First-principles data

| Formula | Space group | Theory | Remark | ω_max(Γ) [cm^-1] |
|---|---|---|---|---|
| CsRbPb2Cl6 | Pmn21 | PBEsol | without LO-TO splitting | 220 |